Calculated properties

According to LDA, PtTe₅ (P2/m) has a density of states N(E) averaged over approximately E_F ± 0.2 eV of 0.281 states/eV per atom.